First-principles data

Formula; Space group; System; expt.; Functional; Remark; Result
AgAlCuIr; F-43m; -; -; HISS; -; average volume per atom 13.9 Å³/atom
TaSiC2; Pmn21; -; -; DFT (LDA); doubtful: it includes the strain energy of another functional's geometry; formation energy from the elements 0.10 eV/atom
GaInS2Se; Cm; (001)-plane biaxial strain: +2.25%; -; DFT-HSE06; -; "a-axis length 13.48 angstrom; b-axis length 3.920 angstrom; c 5.512 angstrom; theoretical density 4.133 g/cc; average nearest-neighbour interatomic distance 2.374 angstrom; shortest bond length from S to its first coordination sphere 2.328 angstrom"
Cu3Sn; Pm-3m; -; Cu3Sn (phase not stated): formation enthalpy -8 kcal/mol (298 K); DFT (LDA); -; formation energy from the elements 0.09 eV/atom